According to r2SCAN, zinc interfacial diffusion at the coincidence-lattice interface of Cu(111) against Si3N4(0001) in its β phase (near-coincidence 9:1 cell, rotated through 0°, Si3N4 layer under -0.3% and -0.3% in-plane strain) (remark: this method missed its lab check; an idealized interface; may depend on the cell's width) has a migration barrier of the Zn interstitial or interstitialcy (along [-101]) of 1.85 eV and a migration barrier of the Zn interstitial or interstitialcy (along [1-21]) of 1.85 eV.